{"compound": "Si2GeO6", "space_group": "C2", "method": "PBE", "average volume per atom [A^3/atom]": 13.7}